LAK on r2SCAN+rVV10 geometries run on 2H-MoSe2 (P63/mmc) with Ru on 4.17% of the Mo sites (6.7×10²⁰ cm⁻³), bulk layered crystal, periodic array of neutral dopants, at the undoped r2SCAN+rVV10 lattice, site symmetry mm2, no spin-orbit coupling (remark: not checked against measurements; another form is close in energy, and other methods may prefer it) finished: doping-induced energy shift of the bottom level of the split CB edge manifold = -0.207 eV, spectral weight carried by the lowest level arising from the conduction-band-edge splitting = 16 %, energy shift on doping of the second-lowest component of the split conduction band minimum = -0.089 eV, spectral weight carried by the second-lowest level arising from the conduction-band-edge splitting = 18 %, energy shift upon doping of the third-lowest level of the split conduction band minimum = 0.007 eV, spectral weight of the third-lowest level of the split bottom of the conduction band = 41 %
PBE0-D3(BJ)/SMD//B3LYP-D4 run on acidic Si–O hydrolysis (cluster: Si(OH)3-OSiH3, model for: SiO2, etchant: aq. H3O⁺), with 4 extra explicit water molecules and 1 M etchant, via an associative route (remark: this method missed its lab check; the change with temperature is unreliable; probably too high, as the hydronium must stay beside the bond) finished: log10 k (Eyring, per bond, k in s⁻¹, 80 °C, 1 M etchant) = -0.9, log10 k (Eyring, per bond, k in s⁻¹, 160 °C, 1 M etchant) = -0.4
DFT (r2SCAN) run on gallium zinc oxide (amorphous, 5 Ga per 1 Zn), O atom (bonded to 3 Ga; 2.98 Å from the defect) at an O vacancy (charge +2; the missing O was bonded to 3 Ga; nearest metals Ga at 2.2 Å, Ga at 2.5 Å, Ga at 2.6 Å, Ga at 3.1 Å and Zn at 3.1 Å) (remark: not checked against measurements; a learned potential made the glass; without the cell's charged background, about 0.2 eV higher per unit of positive charge; with the core hole its sign may differ) finished: initial-state oxygen 1s core-electron binding energy minus its mean value in the film without defects = 0.34 eV, O 1s binding energy shift in the initial-state approximation, relative to the same atom without the defect = 0.34 eV
DFT (r2SCAN) run on Ca-substituted InP (F-43m, In-site dopant fraction 6.25%, dopant concentration 1.2×10²¹ cm⁻³), ordered doping with neutral centers, lattice parameters constrained to undoped r2SCAN+rVV10 values, excluding spin-orbit coupling (remark: not checked against measurements) finished: Fermi-surface band velocity as a fraction of the undoped band's, corrected for folding by the dopant superlattice = 0.72, spectral weight of the unfolded band at the Fermi surface = 76 %, relative Ca weight in the band's Fermi-surface states = 3.8 %, replaced-atom character of the undoped band at the Fermi surface = 1.7 %
r2SCAN+rVV10 run on isolated Al2O3(010) slab of 10 cation layers built from the θ phase (C2/m), indexed with a = 11.8 Å, b = 2.9 Å, c = 5.6 Å, coverage of 3 H2O per 64 Å² on each surface (remark: not checked against measurements) finished: ⟨d_bond⟩ in cation layer 1 from the surface (both faces averaged) = 1.780 Å, ⟨d_bond⟩ in cation layer 2 from the surface (both faces averaged) = 1.852 Å, ⟨d_bond⟩ in cation layer 3 from the surface (both faces averaged) = 1.846 Å, ⟨d_bond⟩ in cation layer 4 from the surface (both faces averaged) = 1.850 Å, ⟨d_bond⟩ in cation layer 5 from the surface (both faces averaged) = 1.849 Å
HSE06+rVV10 on r2SCAN+rVV10 geometries run on one Sc atom on free-standing monolayer 1T-HfS2 with one S vacancy in the upper face (remark: the same calculation in r2SCAN+rVV10 missed its lab check; may not be converged) finished: ETS − E_free atom for penetration through the sheet = -1.49 eV, energy at the top of the pass-through path measured from the adatom state on the pristine monolayer = 2.35 eV
hybrid DFT (HSE06) run on alpha-quartz SiO2 in P3_221, (Li_{i}–Zr_{Si}) defect complex, N↑ − N↓ equivalent to 0 μB at q = +1 and 1 μB at q = 0 (remark: such values missed their lab check) finished: reorganization energy in charge state +1, from the optimized geometry of charge state 0 = 1.26 eV, Huang–Rhys factor in charge state +1, starting from the geometry of charge state 0 = 34, 1D effective phonon energy ħΩ, charge +1, +1/0 CCD = 30 meV, reorganization energy in charge state 0, from the optimized geometry of charge state +1 = 1.23 eV, Huang–Rhys factor in charge state 0, starting from the geometry of charge state +1 = 32, 1D effective phonon energy ħΩ, charge 0, +1/0 CCD = 31 meV
r2SCAN ΔSCF on r2SCAN+rVV10 geometries run on Si(100)-(2×1), with one OH and one H on each dimer, and every OH on the same side of the row, surface Si atom (bonded to O and 2 Si, and to C of the adsorbate; 1.4 Å below the adsorbate-free surface's top heavy atom) beside reacted C2H2 (inserted into a surface Si-Si bond), coverage 0.85 per nm² (remark: the surface is metastable, as it has a lower form; other products may be lower) finished: Si 2p3/2 binding energy (referenced to the vacuum level of the adsorbate-free surface, calibrated to one measured line) = 104.71 eV, Si 2p3/2 BE shift from the substrate signal = 1.14 eV, Si 2p3/2 XPS shift due to initial-state effects, measured from the substrate's own peak = 0.51 eV, final-state term of ΔEB(Si 2p3/2) relative to the substrate peak = 0.63 eV
RPBE//rev-vdW-DF2 run on surface reaction Mo(CH2CHCH2)4(ads) → Mo(CH2CHCH2)3(ads) + CH2CHCH2(ads) on Mo(110) at an initial CH2CHCH2 coverage of 2.9 nm⁻², periodic surface cell of 1.75 square nanometres (remark: the layer rearranges into a higher form than its reference, and a lower one may exist; the search may have missed a lower arrangement of the layer; any barrier to entering the layer is left out; no saddle, and the path may rise further) finished: apparent barrier along the proposed path, referenced to the gas-phase reactant = 1.21 eV
r2SCAN+rVV10 run on bare ruthenium (0001) substrate, gain peak (mostly the C-O stretch of CO bonded to W; the higher in wavenumber of 2 such) in the infrared difference spectrum (after less before, reacting groups only, field normal to the surface, 20 cm-1 line width) of the step W(CO)5* → W(CO)4* + CO* (earlier: W(CO)6 dissociates at its bond to CO), slab model with a cell area of 1.0 nm² (remark: not checked against measurements; the product may have lower forms) finished: IR intensity gain per cell, expressed as a single line of equal peak height = 240 km/mol
hybrid DFT (HSE06) run on wurtzite GaN in P6_3mc, (P_{N}–Mn_{Ga}) defect complex, charge 0, spin 2, about C3v symmetry, nucleus: Ga with 3 N at 1.93 to 1.94 Å and 1 P at 2.24 Å, 3.74 Å from the atom with the most spin, mean of 3 alike (remark: the isotropic part lacks core polarization) finished: isotropic hf interaction constant a of ⁶⁹Ga = 12.4 MHz, Ga-69 dipolar hyperfine constant A_dip (A∥ = A_iso + 2A_dip) = 1.15 MHz
ωB97X-D3(BJ) run on gaseous Co(SiHCl2)(tmeda)Cl, tmeda: tetramethylethylenediamine finished: electric dipole moment = 8.92 D
HISS run on O_i in the interfacial region of HfO2 on Ge(001), 0.5 Å into the Ge from interface 1, the upper (001) face of Ge against HfO2, bonded to 2 Ge at charge +2, bonded to 1 Ge + 1 Hf at charge -2 (remark: one site in one model; a metastable level in HSE06; includes a wider rearrangement of the stack; not converged with the cell's size; the same calculation in HSE06 missed its lab check) finished: (+1/0) charge transition level above the Ge VBM = 0.22 eV
optB88-vdW//rev-vdW-DF2 run on the reaction Pt(CH2CHCH2)2(g) + 2 CH3CH2I(g) + H2(g) → Pt(s) + 5 C2H4(g) + 2 HI(g) (remark: this method missed its lab check, putting depositions too far uphill) finished: ΔEel for the reaction = 1.60 eV, reaction Gibbs energy at 200 °C with all gaseous species at partial pressures of 1 bar = -0.91 eV, reaction Gibbs energy at 300 °C with all gaseous species at partial pressures of 1 bar = -1.38 eV, reaction Gibbs energy at 400 °C with all gaseous species at partial pressures of 1 bar = -1.84 eV
spin-polarized r2SCAN+rVV10 on geometries relaxed without spin run on MFM capacitor at V = 0 (film: Pca21 ZrO2 (001), both electrodes: TiN (111) with Ti termination), 8 cation planes thick, rock-salt TiN strained to fit the film, abrupt single-domain model, polarization counted from cubic fluorite, with 1/2 H added for each outermost cation at its top interface, polarized away from the top interface (remark: not checked against measurements; includes any change in the interface's reconstruction) finished: change in total energy upon H addition to the stoichiometric interface, vs. H2 at 0 K, uncorrected = -0.68 eV per H added
r2SCAN ΔSCF on r2SCAN+rVV10 geometries run on bare Al(111), O atom (bonded to 3 Al of the surface) of reacted H2O2 (split into H2O (on Al) and O (on Al)), coverage 0.91 per nm² (remark: not checked against measurements; other products may be lower) finished: O 1s CLS (ref. O bonded to H and O in gaseous H2O2, work function of the adsorbate-free surface added) = -5.77 eV, initial-state part of the O 1s shift (relative to O bonded to H and O in gaseous H2O2, after adding the adsorbate-free surface's work function) = -1.31 eV, final-state (screening) part of the O 1s shift (relative to O bonded to H and O in gaseous H2O2, after adding the adsorbate-free surface's work function) = -4.46 eV